| compound | space group | lab value | theory | result |
|---|---|---|---|---|
| Ag₂GaSe₂I | Cc, no. 9 | - | r2SCAN+rVV10 | density 5.70 g/cm³; cohesive energy 3.08 eV/atom |
| SrCuAu | P6̄m2, no. 187 | - | r2SCAN+rVV10 | density 8.28 g/cm³; cohesive energy 3.74 eV/atom; states at Fermi level 0.337 per eV per atom |
| TiNiP₈ | P3̄1c, no. 163 | - | PBEsol | density 4.02 g/cm³; states at Fermi level 0.31 per eV per atom |
| NiHfTe2 | P3m1 | - | r2SCAN | density 7.67 g/cm³; energy above competing phases -80 meV/atom; cohesive energy 4.71 eV/atom |
| Li2AgCd | Fm-3m | - | r2SCAN | density 5.88 g/cm³; energy above competing phases 17 meV/atom; cohesive energy 1.97 eV/atom; states at Fermi level 0.32 per eV per atom |
| RaBaCu₄As₄ | Cmmm, no. 65 | - | PBEsol | density 7.45 g/cm³; states at Fermi level 0.47 per eV per atom |
| cubic tin tungstate | - | - | r2SCAN+rVV10 | density 6.45 g/cm³; energy above competing phases 54 meV/atom; cohesive energy 5.89 eV/atom |
| NaHgBi | F-43m | - | r2SCAN | density 8.28 g/cm³; energy above competing phases -16 meV/atom; cohesive energy 1.56 eV/atom; states at Fermi level 0.13 per eV per atom |
| AlSbI₅ | C2/m, no. 12 | - | r2SCAN+D4 | density 4.32 g/cm³; energy above competing phases 40 meV/atom |
| CsNbMoO6 | Cc | - | r2SCAN | density 4.85 g/cm³; energy above competing phases -27 meV/atom; cohesive energy 5.83 eV/atom |
| Cs₂Nb₃Sn₅Br | R3̄m, no. 166 | - | r2SCAN | density 5.16 g/cm³; cohesive energy 3.92 eV/atom; states at Fermi level 0.412 per eV per atom |
| ordered YCI₀.₇₅Br₀.₂₅ | Cm, no. 8 | - | r2SCAN+rVV10 | density 5.03 g/cm³; energy above competing phases 4 meV/atom; cohesive energy 5.62 eV/atom; states at Fermi level 0.33 per eV per atom |
| ferruccite (NaBF4) | Cmcm | density 2.5 g/cm³ (ferruccite) | r2SCAN | density 2.62 g/cm³; energy above competing phases -196 meV/atom; cohesive energy 4.98 eV/atom |
| Cs2CdO2 | I4/mmm | - | r2SCAN | density 4.81 g/cm³; energy above competing phases 39 meV/atom; cohesive energy 2.82 eV/atom |
| Hg2UO4 | R-3m | - | r2SCAN+rVV10 | density 10.44 g/cm³; energy above competing phases -2 meV/atom; cohesive energy 4.68 eV/atom |
| Ti2CN | R-3m | - | r2SCAN | density 5.13 g/cm³; energy above competing phases 3 meV/atom; states at Fermi level 0.33 per eV per atom |
| zinc thioaluminate | R3̄m, no. 166 | ZnAl2S4 (wurtzite, P63mc): density 2.63 g/cm³ (prepared at 1100 C, pycnometry) | r2SCAN | density 2.85 g/cm³; energy above competing phases 106 meV/atom; cohesive energy 4.02 eV/atom |
| Na₂RhH₅ | P4/mmm, no. 123 | - | r2SCAN | density 2.80 g/cm³; energy above competing phases 29 meV/atom; cohesive energy 2.74 eV/atom |
| Pd3CdTl2 | P6/mmm | - | HSE06 | density 10.84 g/cm³ |
| Ca₃Y(BO₃)₃ | Ama2, no. 40 | - | r2SCAN | density 3.31 g/cm³; cohesive energy 6.60 eV/atom |
| barium monogermanide | Cmcm, no. 63 | - | r2SCAN+rVV10 | density 5.38 g/cm³; cohesive energy 3.89 eV/atom; states at Fermi level 0.238 per eV per atom |
| Rb₃AuPb₄H₂ | P4̄m2, no. 115 | - | r2SCAN+rVV10 | density 6.47 g/cm³; energy above competing phases 23 meV/atom; cohesive energy 2.56 eV/atom |
| sodium teflate | P1, no. 1 | - | r2SCAN | density 3.63 g/cm³; energy above competing phases 17 meV/atom; cohesive energy 3.51 eV/atom |
| Na₃Ir₄Sb₄ | I4̄3m, no. 217 | - | PBE | density 8.51 g/cm³; energy above competing phases 66 meV/atom; cohesive energy 4.18 eV/atom; states at Fermi level 0.38 per eV per atom |